DFT results

crystal & space group & case & theory & result \\
\hline
zinc-blende SiGe & F-43m & vacancy of Ge next to a vacancy of Si, an ordered alloy, charge -2, spin 1, about Cs symmetry & r2SCAN on HSE06 geometries & net unpaired spin on all germanium atoms combined 1.24 electrons; net unpaired spin on all silicon atoms combined 0.76 electrons \\
rutile GeO2 & P42/mnm & N on O's site next to interstitial H, charge +1, spin 1/2, about Cs symmetry & HSE & net unpaired spin on all germanium atoms combined -0.02 electrons; net unpaired spin on all hydrogen atoms combined 0.00 electrons; net unpaired spin on all nitrogen atoms combined 0.90 electrons; net unpaired spin on all oxygen atoms combined 0.13 electrons \\
alpha-quartz SiO₂ & No. 154 & germanium–oxygen complex (Ge_{Si}–Oᵢ), charge +1, spin 1/2, about C1 symmetry & HSE & net unpaired spin on all germanium atoms combined 0.00 electrons; net unpaired spin on all oxygen atoms combined 1.00 electrons; net unpaired spin on all silicon atoms combined 0.00 electrons \\